Q: What does r2SCAN+rVV10 give for a gain peak (mostly the antisymmetric deformation of CH3 bonded to C) in the infrared difference spectrum (after less before, reacting groups only, field normal to the surface, 20 cm-1 line width) of the step Si-H* + Si(nPr)(OMe)3 → Si-Si(nPr)(OMe)2* + MeOH on (2×1)-reconstructed Si(100) surface with each dimer atom capped by a single H (cell area 1.2 nm²) (remark: not checked against measurements; the product may have lower forms)?
A: The gain in integrated IR intensity per cell, taken as that of one line of matching height is 7.6 km/mol.

Task: estimate the r2SCAN+rVV10 result for a gain peak (mostly the antisymmetric C-H stretch of CH3 bonded to Si) in the infrared difference spectrum (after less before, reacting groups only, field normal to the surface, 20 cm-1 line width) of the step SiMe3(NMe2) → SiMe3* + NMe2* on clean Mo(110) (cell area 1.1 nm²) (remark: not checked against measurements; the product may have lower forms).
Answer: gain in integrated IR intensity per cell, taken as that of one line of matching height 4.7 km/mol

Task: estimate the r2SCAN+rVV10 result for a gain peak (mostly the rock of CH3 bonded to N) in the infrared difference spectrum (after less before, reacting groups only, field normal to the surface, 20 cm-1 line width) of the step O-H* + HfCp(NMe2)3 → O-Hf(NMe2)3* + CpH on α-cristobalite SiO2(101) with 4.9 single silanols per nm² (1.6 nm² cell) (remark: not checked against measurements; the product may have lower forms).
Answer: gain in integrated IR intensity per cell, taken as that of one line of matching height 12 km/mol